Simulation summary

When a V_Zn[0] center in Mo1 Pd6 Zn1 (P4/mmm, #123) (32-atom simulation cell) is calculated with r²SCAN+SOC, the density of states within about 0.4 eV of the Fermi energy is 0.652 states/eV per atom. We ran PBEsol on a V_Ge[0] center (site 4 of 14) in Ge7 Si1 (Pm, #6) (32-atom supercell, Si-rich conditions) (remark: doubtful) and found that its formation energy E_f is 2.12 eV. We ran OFR2 on Bi1 O3 Sr1 (R-3, #148) (remark: doubtful: it includes the strain energy of another functional's geometry) and found that its ΔHf is -1.89 eV per atom. We ran r2SCAN on a Pb_Sn center in Ag5 Sn1 (R32, #155) (x_Pb = 12.5%) and found that its density of states within about 0.4 eV of the Fermi energy is 0.262 states/eV per atom.